Computed values

LDA predicts that the V_{As}^0 defect (site 3 of 3) in trigonal ordered AlAs0.5Sb0.5 (space group P3m1, No. 156) (48 atoms per supercell, pure elements as reference) (remark: doubtful: it includes the strain energy of another functional's geometry) has a formation enthalpy of 3.82 eV.
HSE06@PBE gives NaNbO3 (space group R3c) a calculated energy gap of 4.70 eV. When NaNbO3 (Pbcm) is measured, the band gap is 3.26 eV.
PET-OMAD-S (machine-learned potential) predicts that the Pt_{i}^0 defect in tetragonal Pt5SiTl (space group P4/mmm, No. 123) (28-atom supercell, +2.25% in-plane biaxial strain, (001)-oriented in the ordered crystal's frame, pure-element reservoirs) has a formation enthalpy of 1.41 eV.
LDA gives cubic CoFeNbSi (space group F-43m, No. 216) a near-Fermi-level density of states (DOS, window half-width ≈ 0.2 eV) of 0.399 states/eV per atom, a mean Fermi speed of 2.407 10⁵ m/s, a spin polarisation of the electronic states near the Fermi level of 64.13 % and a maximum local spin moment of 1.019 Bohr magnetons.
RPBE+D3 predicts that monoclinic ordered Al0.625In0.125Ga0.25P0.25As0.75 (space group Pm, No. 6) (remark: doubtful: it includes the strain energy of another functional's geometry) has a formation energy from the elements of -0.45 eV per atom.
PBE+D3(BJ) gives I substituting for Se (site 3 of 4) in Bi3Sb3Se4Te5 (space group P1) (1 in 8) a length of lattice vector a of 4.277 angstrom, a lattice parameter b of 10.20 angstrom, a c-axis lattice parameter of 11.22 angstrom, a mean dopant–neighbour distance over the 6 closest atoms of 3.309 angstrom and a volume change per atom of 2.156 %.
HSE06@PBE gives a 2D form of 3R-MoSe2 (space group R3m, No. 160) (3-layer) (remark: doubtful) an ionisation energy of 5.13 eV.
PET-MAD-S 1.6 (machine-learned potential) gives orthorhombic N3Sc2Y (space group Cmcm, No. 63) a cell volume per atom of 14.6 Å³ per atom.
PET-OMAD-S+D3(BJ) (machine-learned potential) gives wurtzite SZn (10-10) (space group P63mc, No. 186) (13.1 Å thick film) a surface energy γ of 0.74 J/m².
PBE+D3(BJ) predicts that a sheet of Zr2SSe2Te (space group Pm) (1 layer) (remark: doubtful) has an E_vac − EF of 5.05 eV.
LDA predicts that a thin (110)-oriented layer of FePt (≈8 Å thick, Fe → Mn substitution at the outermost Fe sites) has a net magnetic moment μ of 1.84 Bohr magnetons per atom.
GGA-PBEsol predicts that Cr substituting for W in WMoCuAl5 (space group P4/mmm) (1 in 4) has a near-Fermi-level density of states (DOS, window half-width ≈ 0.4 eV) of 0.222 states/eV per atom.
GGA-PBEsol predicts that trigonal Al3O6Sc (space group P-3m1, No. 164) (remark: doubtful: it includes the strain energy of another functional's geometry) has a formation energy from the elements of -3.17 eV per atom.
GGA-PBEsol gives a sheet of WMo2S6 an electron affinity (EA) of 4.33 eV.
LDA gives a 2D form of trigonal AsCd2I (space group P3m1, No. 156) (1 monolayer) a formation energy from the elements of -0.26 eV per atom.
GGA-PBE predicts that C substituting for N in Ca2NH (space group P-3m1) (1 in 9) has a substitution energy E_sub of 3.91 eV.